Calculated properties

Compound; Space group; Case; Theory; Remark; Isotropic part of the manganese-55 hyperfine interaction [MHz]; A_aniso(⁵⁵Mn) (A∥ = A_iso + 2A_aniso) [MHz]
wurtzite gallium nitride; P6₃mc, no. 186; Mg on the Ga site neighboring Mn on the Ga site (Mg_Ga–Mn_Ga), charge -1, spin 2, about Cs symmetry, nucleus: Mn with 4 N at 1.89 to 2.02 Å, part of the defect and with the most spin; PBEsol on HSE06 geometries; "transition-metal guests' couplings missed their lab check; the orbital term is left out, and may be large"; -84.9; -17.7